Computed values

crystal	symmetry	system	theory	remark	result
triclinic Ga2In5Te5Se2	P1, No. 1	-	DFT-PBEsol	-	mean density of states in a window of roughly ±0.4 eV centred on EF 0.415 states/eV per atom
hexagonal intermetallic MgAu2Ga	P63/mmc, No. 194	In_Ga, 1/8 substitution	DFT-HSE06	-	mean density of states in a window of roughly ±0.4 eV centred on EF 0.188 states/eV per atom
tetragonal intermetallic V3Mo2Rh	P4/mmm, No. 123	-	DFT-r2SCAN	-	mean density of states in a window of roughly ±0.4 eV centred on EF 0.841 states/eV per atom
Yb4Rh7Ge6	Im-3m	-	DFT-r2SCAN	-	mean density of states in a window of roughly ±0.4 eV centred on EF 1.433 states/eV per atom; spin polarization P close to the Fermi level -58.95 %; maximum local spin moment 0.382 μ_B
WIr2Rh	Amm2	Co substituting for Ir (site 2 of 3), 1 in 16	DFT-HSE06	-	mean density of states in a window of roughly ±0.4 eV centred on EF 0.482 states/eV per atom
hexagonal zirconium tantalum niobium nitride (ZrTa2NbN4)	P-6m2, No. 187	-	DFT-PBEsol	-	mean density of states in a window of roughly ±0.4 eV centred on EF 0.246 states/eV per atom
hexagonal yttrium silicide (Y5Si3)	P63/mcm, No. 193	W_Si, 1/12 substitution	r²SCAN+SOC	-	mean density of states in a window of roughly ±0.4 eV centred on EF 0.604 states/eV per atom
tetragonal scandium titanium tin nitride (Sc2TiSnN)	P4/mmm, No. 123	-	DFT-r2SCAN	-	mean density of states in a window of roughly ±0.4 eV centred on EF 0.787 states/eV per atom
monoclinic Ge10SiC	Cm, No. 8	Va_Ge (q = 0) (site 2 of 10), periodic cell with 36 atoms	DFT-r2SCAN	doubtful: the average over energy may be far from the value at the Fermi level itself, and can even change the other way	mean density of states in a window of roughly ±0.4 eV centred on EF 0.150 states/eV per atom
ScFe5Ga7	Imm2	neutral Fe-on-Ga antisite (next to 4 Fe, 9 Ga and 1 Sc), 26-atom cell	DFT-r2SCAN	-	mean density of states in a window of roughly ±0.4 eV centred on EF 0.467 states/eV per atom; spin polarization P close to the Fermi level -17.28 %; net spin magnetisation per cell 25.53 μ_B; maximum local spin moment 2.956 μ_B
monoclinic yttrium sulfide (Y5S7)	C2/m, No. 12	Br_S (site 2 of 4), 1/21 substitution	DFT-r2SCAN	-	mean density of states in a window of roughly ±0.4 eV centred on EF 0.237 states/eV per atom
orthorhombic lanthanum rhodium cobalt boride (La2Rh3Co2B4)	Fmmm, No. 69	-	r²SCAN+rVV10	-	mean density of states in a window of roughly ±0.4 eV centred on EF 0.371 states/eV per atom
cubic RuCaSrBaO6	F-43m, No. 216	-	DFT (LDA)	not the ground state	mean density of states in a window of roughly ±0.4 eV centred on EF 0.568 states/eV per atom; maximum local spin moment 0.003 μ_B
tetragonal intermetallic Pt2CuAl	P4/mmm, No. 123	Sn_Cu, 1/8 substitution	r²SCAN+D3(BJ)	-	mean density of states in a window of roughly ±0.4 eV centred on EF 0.219 states/eV per atom
YNi4Cu8	C2/m	neutral Cu vacancy (10-fold site), 26-atom cell	r²SCAN+rVV10	-	mean density of states in a window of roughly ±0.4 eV centred on EF 0.619 states/eV per atom
güggenite (Cu2MgO3)	-	Na_Cu, with 12.5% sodium	DFT-HSE06	-	mean density of states in a window of roughly ±0.4 eV centred on EF 0.142 states/eV per atom
rhombohedral platinum copper oxide (PtCuO2)	R-3m, No. 166	-	DFT-r2SCAN	-	mean density of states in a window of roughly ±0.4 eV centred on EF 0.788 states/eV per atom
cubic titanium copper oxide (Ti4Cu2O)	Fd-3m, No. 227	Mo_Ti (16-fold site), 1/16 substitution	DFT-PBEsol	-	mean density of states in a window of roughly ±0.4 eV centred on EF 0.842 states/eV per atom; net spin magnetisation per cell 0.000 μ_B; maximum local spin moment 0.000 μ_B
tetragonal indium chromium nickel selenide (InCr4NiSe8)	I-4m2, No. 119	I_Se (next to 3 Cr and 1 Ni), 1/16 substitution	DFT-PBEsol	doubtful	mean density of states in a window of roughly ±0.4 eV centred on EF 0.390 states/eV per atom; spin polarization P close to the Fermi level 63.73 %; net spin magnetisation per cell 22.66 μ_B; maximum local spin moment 2.912 μ_B
CaAu2	Imma	neutral H interstitial, 24-atom cell	HSEsol	-	mean density of states in a window of roughly ±0.4 eV centred on EF 0.276 states/eV per atom
hexagonal intermetallic Cu3Zn	P63/mmc, No. 194	Au_Zn, 1/6 substitution	DFT-PBEsol	-	mean density of states in a window of roughly ±0.4 eV centred on EF 0.267 states/eV per atom
trigonal barium yttrium platinum phosphide (BaYPt2P2)	P-3m1, No. 164	P_i (q = 0), periodic cell with 24 atoms	HISS+SOC	-	mean density of states in a window of roughly ±0.4 eV centred on EF 0.229 states/eV per atom
tetragonal intermetallic ZnLaSn	I4/mmm, No. 139	-	DFT-HSE06	doubtful	mean density of states in a window of roughly ±0.4 eV centred on EF 0.436 states/eV per atom
monoclinic IrBaO3	C2/m, No. 12	Pb_Ir (site 4 of 4), 1/6 substitution	DFT-PBEsol	-	mean density of states in a window of roughly ±0.4 eV centred on EF 0.472 states/eV per atom; spin polarization P close to the Fermi level -1.40 %; net spin magnetisation per cell 0.422 μ_B; maximum local spin moment 0.101 μ_B